First-principles data

| crystal | space group | case | theory | remark | result |
|---|---|---|---|---|---|
| monoclinic O2Zr | - | F_O–N_O, charge -1, spin 1/2, on the O site with 4 Zr at a mean 2.21 Å and the O site with 3 Zr at a mean 2.09 Å, about C1 symmetry, nucleus: Zr with 7 O at 2.05 to 2.30 Å, 3.3 Å from the atom with the most spin | PBEsol on HSE06 geometries | not checked against measurements | quadrupole interaction constant eQV_zz/h for zirconium-91 -20.4 MHz |
| HfO2 | Pca21 | Si_Hf–Zr_Hf, charge -1, spin 1/2, about C1 symmetry, nucleus: Zr with 7 O at 2.06 to 2.26 Å, part of the defect, 3.26 Å from the atom with the most spin | DD-PBE0 on HSE06 geometries | the electron may be partly the host's own | quadrupole interaction constant eQV_zz/h for zirconium-91 26.4 MHz; N↑ − N↓ in the atom's Voronoi cell 0.006 electrons |
| HfZrO4 | Pc | Al on Zr's site next to F on O's site, polar orthorhombic phase, Hf and Zr in alternate (001) planes, charge +1, spin 1/2, on the O site with 2 Hf and 1 Zr at a mean 2.11 Å, about C1 symmetry, nucleus: Zr with 7 O at 2.08 to 2.26 Å, 3.6 Å from the atom with the most spin | DD-PBE0 on HSE06 geometries | a lower, rearranged state exists | quadrupole interaction constant eQV_zz/h for zirconium-91 -16.0 MHz; N↑ − N↓ in the atom's Voronoi cell -0.001 electrons |